Computed values

Task: estimate the DFT-r2SCAN result for HfNbAu (space group P4/nmm).
Answer: electric field gradient V_zz at Au -18.6 ×10²¹ V/m², gold electric field gradient (EFG) asymmetry parameter 0.00, magnitude of the Au quadrupole coupling constant 247 MHz and maximum gold nuclear quadrupole resonance (NQR) frequency 123 MHz

Q: What does DFT-r2SCAN give for HfAu (space group P4/nmm)?
A: The electric field gradient V_zz at Au is -17.8 ×10²¹ V/m² and the gold electric field gradient (EFG) asymmetry parameter is 0.00.

Task: estimate the DFT-r2SCAN result for CaMg₄Pt₂ (space group P4₂/mnm).
Answer: electric field gradient V_zz at Pt 10.3 ×10²¹ V/m² and platinum electric field gradient (EFG) asymmetry parameter 0.97

Task: estimate the r2SCAN+rVV10 result for C₁₃H₁₁N₃O₂Os (space group P1̄).
Answer: electric field gradient V_zz at Os 10.5 ×10²¹ V/m², osmium electric field gradient (EFG) asymmetry parameter 0.39, magnitude of the Os quadrupole coupling constant 217 MHz and maximum osmium nuclear quadrupole resonance (NQR) frequency 111 MHz